First-principles data

* Cr₂VLi₆F₁₈ (P3̄m1): PBE+U largest spin moment on one atom 2.030 μB
* Sn₂VS₆ (P3̄m1), +2% biaxial strain in the (0001) plane: PBE+D3(BJ) density of states within about 0.2 eV of the Fermi level 0.380 states/eV per atom, spin polarisation near the Fermi level 83.58 %, largest spin moment on one atom 1.185 μB, energy relative to the unstrained cell 7.111 meV/atom, mean in-plane stress, positive in tension 2.547 GPa
* PtCo₂Fe₃ (P4/mmm): optB88-vdW net moment 1.9 μB/atom
* aluminum trichloride (AlCl₃) (C2/m), -1.2% biaxial strain in the (001) plane: PBE+D3(BJ) hole mass (harmonic mean over directions) 1.574 m_e, energy relative to the unstrained cell 1.966 meV/atom, mean in-plane stress, positive in tension -1.195 GPa